First-principles data

When the Ni(001)/baryte-structured BaSO4(100) interface is calculated with r2SCAN+rVV10 (remark: this method failed a lab check: a work of adhesion's change between two substrates), the work of separation is 0.68 J/m², the work of adhesion (at most twice the metal's surface energy) is 0.68 J/m² and the contact angle is 140 degrees.
When a Bi2In4S9(001)/ZnGeAs2(110) junction is calculated with r2SCAN+rVV10, the work of separation is 1.00 J/m², the shortest distance across is 2.27 Å and the interface dipole is -0.23 eV.